Calculated properties

When Pd2Ni2Ti2HfAs4 (space group Pm) is calculated with DFT (r2SCAN), the cell volume per atom is 16.1 A^3/atom.
When ZrAsTe (space group Immm) is calculated with DFT (r2SCAN), the 4d orbital population per Zr atom (occupied states) is 3.0, the DOS-weighted average of E − E_F over occupied Zr 4d states is -2.44 eV, the 4s orbital population per As atom (occupied states) is 1.7, the DOS-weighted average of E − E_F over occupied As 4s states is -10.55 eV, the 4p orbital population per As atom (occupied states) is 3.5 and the DOS-weighted average of E − E_F over occupied As 4p states is -2.89 eV.
When Zn3NiSr2Ge4 (space group P-4m2) is calculated with DFT (r2SCAN), the Ni NQCC (absolute value) is 0.516 MHz and the highest Ni NQR frequency is 0.258 MHz.
We ran DFT (r2SCAN) on Na2AlRh2O6 (space group C2/m) and found that its formation energy from the elements is -1.77 eV per atom.